Calculated properties

Ag2 Cs2 Te4 Ti1 [P4₂/mcm, No. 132] was studied in GGA-PBEsol, where its lowest optical-branch frequency at the BZ center (negative for an imaginary mode) equals 25.56 1/cm.

Within PET-OMat-S (machine-learned potential), Co2Cu2InAl [P-6m2] is found to have a lowest optical-branch frequency at the BZ center (negative for an imaginary mode) of -76.21 1/cm.

Within GGA-PBE, Al2 Ru1 [I4/mmm, No. 139] (uniaxial strain ∥ [100]: -0.5%) is found to have a lowest optical-branch frequency at the BZ center (negative for an imaginary mode) of 245.1 1/cm.

Within r²SCAN+rVV10, cubic perovskite cesium calcium chloride [Pm3̄m, No. 221] ((110) in-plane biaxial strain of -3%) is found to have a lowest optical-branch frequency at the BZ center (negative for an imaginary mode) of 48.20 1/cm.

Within GGA-PBE, ordered CsI₀.₅Br₀.₅ [P4/mmm, No. 123] is found to have a lowest optical-branch frequency at the BZ center (negative for an imaginary mode) of 29.48 1/cm, a relative permittivity εr (electronic contribution, averaged over directions) of 3.086, a direction-averaged n(0) of 1.757 and a birefringence (ne − no) of -0.006.

ordered Nb₀.₅Ta₀.₅Si [P4/mmm, No. 123] was studied in LDA, where its lowest optical-branch frequency at the BZ center (negative for an imaginary mode) equals 45.91 1/cm.

Within r²SCAN, Al1 Cu1 O6 Ti2 [R3, No. 146] (+2.4% equibiaxial strain in (0001), other strain components zero) is found to have a lowest optical-branch frequency at the BZ center (negative for an imaginary mode) of 67.06 1/cm.

tetragonal lead titanium oxide [P4mm, No. 99] (uniaxial strain ∥ [110]: +0.8%) was studied in r²SCAN, where its lowest optical-branch frequency at the BZ center (negative for an imaginary mode) equals 92.25 1/cm.

Within MACE-MPA-0 (machine-learned potential), magnesium metatitanate [R3m, No. 160] is found to have a lowest optical-branch frequency at the BZ center (negative for an imaginary mode) of -80.05 1/cm.

Sc2LuAlO6 [P-6m2] was studied in GGA-PBEsol, where its lowest optical-branch frequency at the BZ center (negative for an imaginary mode) equals -150.2 1/cm, its relative permittivity εr (electronic contribution, averaged over directions) equals 4.409, its direction-averaged n(0) equals 2.100 and its birefringence (ne − no) equals -0.095.

Hf1 O4 Sn1 [Cmmm, No. 65] was studied in LDA, where its lowest optical-branch frequency at the BZ center (negative for an imaginary mode) equals 117.7 1/cm.

Within LAK, CaF2-type cobalt disilicide is found to have a lowest optical-branch frequency at the BZ center (negative for an imaginary mode) of 329.0 1/cm.